orthorhombic Mg₂GaSi in Amm2, uniaxial strain ε = -1.5% along [100] by SevenNet-l3i5 (machine-learned potential) -> lowest optical phonon at the zone centre (negative if imaginary) 90.25 cm⁻¹
rhombohedral ordered In₀.₆Al₀.₄Sb₀.₄As₀.₆ in R3m, uniaxial strain ε = -2% along [1-100] by r2SCAN0+SOC -> calculated band gap 0.8 eV
tetragonal VTe₄ in P4/mcc by PBEsol -> shear modulus (Hill average) 16.13 GPa, Young's modulus (Hill average) 42.43 GPa, elastic constant C11 86.80 GPa, elastic constant C12 16.84 GPa, elastic constant C13 22.07 GPa, elastic constant C33 54.23 GPa
orthorhombic WTiSiN in Pmm2 by PBEsol -> Poisson's ratio (Hill average) 0.302, longitudinal speed of sound in a polycrystal 6.453 km/s, transverse speed of sound in a polycrystal 3.436 km/s, elastic Debye temperature 492.2 K